Calculations on W4S2Te3Se3 (Pm) with DFT-LDA yield a mean electron mass of 0.45 electron masses.

Calculations on BaMgZnGa₂ (F222, No. 22) with MACE-MPA-0 (machine-learned potential) yield an energy of formation of -0.3 eV per atom.

Calculations on rubidium dibromoiodide (R-3m, No. 166) with HSE06 hybrid DFT yield a mean electron mass of 0.76 electron masses.

With DFT-LDA, we obtain for AgAu₄Sn (F-43m, No. 216) a bulk modulus of 137 GPa.

Calculations on YPt4Ag (F-43m) with PET-OMat-S (machine-learned potential) (remark: without LO-TO splitting) yield a top optical phonon of 239 cm⁻¹.

With PET-MAD-S 1.6 (machine-learned potential), we obtain for HfZrAg (P4/mmm, No. 123) a volume of 21 Å³ per atom.

With r2SCAN meta-GGA, we obtain for Ba₂CaTcO₆ (I4/m, No. 87) a theoretical band gap of 0.0 eV.

Calculations on Ti₃Nb₂V₂N₇ (R3m, No. 160) (biaxially strained by +2.25% in the (0001) plane) with DFT (PBEsol) yield a volume of 10 Å³ per atom.

With DFT-LDA, we obtain for Si₅GeN₈ (Cc, No. 9) a theoretical smallest direct gap of 4.438 eV.

With DFT (PBEsol), we obtain for MnAu₅ (Pmmn, No. 59) (biaxially strained by +1.2% in the (100) plane) a density of states within about 0.4 eV of the Fermi level of 0.387 states/eV per atom, a spin polarisation near the Fermi level of -27.30 %, a largest spin moment on one atom of 3.962 μB, an energy relative to the unstrained cell of 1.157 meV/atom and a mean in-plane stress, positive in tension of 1.146 GPa.

With HSE06+D3(BJ), we obtain for CdGeTeO6 (P-31m) (-1.5% biaxial strain in the (0001) plane) a theoretical band gap of 0.0 eV.

With r2SCAN meta-GGA, we obtain for BaHOBr (P6₃mc, No. 186) (in the SrHOBr lattice) an elastic constant C33 of 103.6 GPa, an elastic constant C44 of 13.20 GPa, a Poisson's ratio (Hill average) of 0.404, a longitudinal speed of sound in a polycrystal of 3.917 km/s, a transverse speed of sound in a polycrystal of 1.570 km/s and an elastic Debye temperature of 194.5 K.

Calculations on Sc₄Ir₃ (R-3m, No. 166) (uniaxial strain ∥ [11-20]: +0.5%) with HSE06 hybrid DFT yield a theoretical band gap of 0.0 eV.

Calculations on YbFCl (P4/nmm) (at 6 GPa) with HSE06 hybrid DFT (remark: doubtful: two programs disagree under PBEsol; 4f levels left out) yield a theoretical band gap of 7.1 eV.

Calculations on FrAg2CuTe2 (C2/m) (on the lattice of FrAg2CuSe2) with GAM yield a shear modulus (Hill average) of 8.42 GPa, a Young's modulus (Hill average) of 22.34 GPa, a Poisson's ratio (Hill average) of 0.327, a longitudinal speed of sound in a polycrystal of 2.395 km/s and a transverse speed of sound in a polycrystal of 1.215 km/s.

Calculations on Sr₂AuSn (Amm2, No. 38) with HSEsol (remark: without LO-TO splitting) yield a top optical phonon of 154 cm⁻¹.

Calculations on Cr₃Al₄ (I4/mmm, No. 139) with DFT (PBEsol) yield an energy of formation of -0.1 eV per atom.

Calculations on Rb₂CuPo₂ (Ibam, No. 72) (biaxially strained by +0.5% in the (001) plane) with DFT (PBEsol) yield a density of states within about 0.2 eV of the Fermi level of 0.850 states/eV per atom, an energy relative to the unstrained cell of 0.157 meV/atom and a mean in-plane stress, positive in tension of 0.165 GPa.

Calculations on WAlO4 (Cmmm) (-0.75% uniaxial strain along [010]) with DFT-LDA yield a theoretical band gap of 0.0 eV.

Calculations on Ni3Ag7 (C2/m) with DFT (PBEsol) yield a volume of 15 Å³ per atom.

Calculations on BaAu2As2 (P21/m) with r2SCAN-L yield a theoretical band gap of 0.0 eV.

Calculations on Cr₃Sn (Pm-3n, No. 223) with DFT-LDA yield a density of states within about 0.2 eV of the Fermi level of 0.935 states/eV per atom, a shear modulus (Hill average) of 100.2 GPa, a Young's modulus (Hill average) of 263.0 GPa, an elastic constant C11 of 383.6 GPa, an elastic constant C12 of 157.4 GPa and an elastic constant C44 of 92.48 GPa.

With PET-OMat-S (machine-learned potential), we obtain for Lu₄ScAl₅ (P4/mmm, No. 123) a lowest optical phonon at the zone centre (negative if imaginary) of 54.80 cm⁻¹.

Calculations on CrHgO₂ (R-3m, No. 166) (ferromagnetic alignment) with mBEEF yield a density of states within about 0.4 eV of the Fermi level of 0.429 states/eV per atom, a spin polarisation near the Fermi level of 81.65 % and a largest spin moment on one atom of 2.535 μB.

With MS2, we obtain for Mg₂TeO₅ (C2/c, No. 15) (remark: doubtful: it includes the strain energy of another functional's geometry) an energy of formation of -2.1 eV per atom.

With v2-sregTM, we obtain for MoRhNi₂ (P4/mmm, No. 123) a density of states within about 0.2 eV of the Fermi level of 1.038 states/eV per atom, a mean Fermi velocity of 2.648 10⁵ m/s, a spin polarisation near the Fermi level of 23.38 % and a largest spin moment on one atom of 0.535 μB.

With DFT (PBEsol), we obtain for Ni₆AlGaSi₄ (P6/mmm, No. 191) a bulk modulus of 175 GPa.

Calculations on B₅AlP₅As (P3m1, No. 156) (uniaxial strain ∥ [11-20]: +3%) with PET-OMat-S (machine-learned potential) yield a volume of 14 Å³ per atom.

With r2SCAN meta-GGA, we obtain for AgMg₅ (I4/mcm, No. 140) a density of 2.828 g/cm³, a mean distance to the nearest neighbour of 2.860 Å, a lattice constant a of 6.864 Å, a lattice constant c of 11.43 Å and a mean distance from the Mg site to its first shell of neighbours of 3.074 Å.

With WC, we obtain for W₂Re₂S₅Te₃ (P3m1, No. 156) (biaxially strained by -2% in the (0001) plane) a theoretical band gap of 0.0 eV.

With DFT-LDA, we obtain for sulfur dioxide (Aea2, No. 41) (pressure: 0.5 GPa) a hole mass (harmonic mean over directions) of 1.415 m_e.

Calculations on LiCoN (Pmn2₁, No. 31) (biaxially strained by +3% in the (010) plane) with DFT (PBEsol) yield a volume of 10 Å³ per atom.